Calculated properties

In2TeSe4 (space group No. 87) was studied in r2SCAN+SOC, where its undoped Seebeck coefficient (a, 900 K) equals -674 μV/K and its undoped Seebeck coefficient (c, 900 K) equals -851 μV/K.